Calculated properties

- CoNiSi<sub>4</sub> (space group Pmmn): GGA-PBE unit-cell parameter a 3.802 Å, b lattice parameter 5.388 Å, lattice parameter c 7.616 Å, density 4.895 g/cm³, ⟨d<sub>NN</sub>⟩ 2.312 Å, average distance from Ni to its 8 nearest neighbors 2.343 Å
- AlO$_3$Ti (space group #161): LAK electronic density of states near the Fermi level (within about 0.4 eV) 0.489 states/eV per atom, spin polarization ratio near the Fermi energy 99.92 %, max. atomic spin moment m<sub>s</sub> 0.922 μ_B